Calculations on the reaction O-InMe2* + NH3 → O-InMe(NH2)* + CH4 (co-reactant's ligand exchange; following O-H* + InMe3 → O-InMe2* + CH4; the grafted In is bonded to one O and one OH of the surface) on α-cristobalite SiO2(101) with 4.9 single Si-OH groups per nm² (1.63 nm² cell) with transition-state theory on RPBE//r2SCAN+rVV10 (remark: r2SCAN+rVV10 missed its lab check on barriers) yield a log10 k (s⁻¹) for barrier crossing from the adsorbed state, 300 °C of 1.3 and a log10 k (s⁻¹) for barrier crossing from the adsorbed state, 400 °C of 2.9.
With transition-state theory on r2SCAN+rVV10, we obtain for the reaction Si2H6(g) → Si2H5* + H* (dissociative adsorption; Si2H5 goes to the Si rest atom and H to the Si adatom) at an adatom and the nearest rest atom (bare Si and bare Si) on clean Si(111) 2×2 surface with Si adatoms (1.54 nm² cell) (remark: this method missed its lab check on barriers; a lower path may exist) a log10 k (s⁻¹) for barrier crossing from the adsorbed state, 800 °C of 9.3 and a log10 k (s⁻¹) for barrier crossing from the adsorbed state, 1000 °C of 9.7.
With transition-state theory on HSE06-D3(BJ)//r2SCAN+rVV10, we obtain for the reaction Si3H8(g) + H* → SiH3* + Si2H6(g) (exchange with a surface group; the molecule's Si atom gives one of its own H atoms to the leaving group, and takes the surface's) at a surface Ge atom next to Ge on Si(001) surface with a 2×1 surface unit cell and H termination (2.36 nm² cell) (remark: not checked against measurements) a log10 k (s⁻¹) for barrier crossing from the adsorbed state, 800 °C of 4.2 and a log10 k (s⁻¹) for barrier crossing from the adsorbed state, 1000 °C of 5.6.